Simulation summary

Compound	Symmetry	Method	Result
Au4 Si1	I4̄2m, no. 121	r²SCAN	NN Au–Si separation 2.49 Å
Ag3 Al2 Ca1	Cmmm, no. 65	r²SCAN	Al–Al nearest-neighbor distance 2.69 Å; NN Ag–Al separation 2.70 Å; NN Ca–Ag separation 3.10 Å
K1 Na2 P1 Se4	P4̄2₁c, no. 114	r2SCAN+rVV10	NN P–Se separation 2.22 Å; NN Na–Se separation 2.90 Å; NN K–Se separation 3.34 Å
As1 F1 O1	P2₁, no. 4	r2SCAN+rVV10	NN As–F separation 1.77 Å; NN As–O separation 1.78 Å
Ca1 Cl6 Nd1 Tl1	P3̄1c, no. 163	r2SCAN+rVV10	NN Ca–Cl separation 2.73 Å; NN Nd–Cl separation 2.74 Å; NN Tl–Cl separation 3.17 Å
Ru2 Sc7 Se2	Imm2, no. 44	r²SCAN	NN Sc–Ru separation 2.59 Å; NN Sc–Se separation 2.76 Å
As1 C1 Ta1 Ti1	P3̄m1, no. 164	r²SCAN	NN Ti–C separation 2.19 Å; NN Ta–C separation 2.21 Å; NN Ti–As separation 2.61 Å
Ag1 Cl8 K1 Pu2	P2/m, no. 10	r2SCAN+U	NN Pu–Cl separation 2.68 Å; NN Ag–Cl separation 2.70 Å; NN K–Cl separation 3.03 Å
Ba2 Bi2 Se1 Sr2	I4/mmm, no. 139	r2SCAN+rVV10	NN Sr–Se separation 2.82 Å; NN Ba–Se separation 3.27 Å; NN Ba–Bi separation 3.53 Å
Ge1 La8 Sb3 Te4	R3̄m, no. 166	r2SCAN+rVV10	NN La–Ge separation 3.10 Å; NN La–Sb separation 3.20 Å; NN La–Te separation 3.27 Å
F8 K2 Np1	I4/mmm, no. 139	r²SCAN	NN Np–F separation 2.11 Å; NN K–F separation 2.71 Å
F12 Np2 Rb5	P1̄, no. 2	r2SCAN+U	NN Np–F separation 2.24 Å; NN Rb–F separation 2.66 Å